Computed values

We ran r2SCAN meta-GGA on a Ti atom occupying a Mn lattice site in C1 Ga1 Mn1 V1 (space group P$\bar{3}$m1, No. 164) (1 of 8 replaced) and found that its electronic density of states near the Fermi level (within about 0.4 eV) is 0.457 states/eV per atom, its near-E$_{F}$ spin polarization is -3.51 %, its total spin magnetic moment of the cell is 18.81 Bohr magnetons and its largest atomic spin magnetic moment is 2.806 Bohr magnetons.
We ran rev-vdW-DF2 on a Cl atom occupying a Se lattice site (site 4 of 6) in Pt5 Se6 Te4 (space group P3m1, No. 156) (1 of 18 replaced) and found that its electronic density of states near the Fermi level (within about 0.4 eV) is 0.329 states/eV per atom.
When Bi1 Te3 Y4 (space group Cmmm, No. 65) is calculated with GGA-PBEsol, the electronic density of states near the Fermi level (within about 0.4 eV) is 0.497 states/eV per atom, the G$_{H}$ is 29.28 GPa, the modulus of elasticity (Hill average) is 76.59 GPa, the ω$_{max}$(Γ) of the simulation cell is 174.6 1/cm, the ν$_{H}$ is 0.308 and the aggregate compressional wave velocity V$_{P}$ is 3.920 km s⁻¹.
When Ca2Pt3Zn (space group R-3m) is calculated with vdW-DF-cx, the electronic density of states near the Fermi level (within about 0.4 eV) is 0.354 states/eV per atom.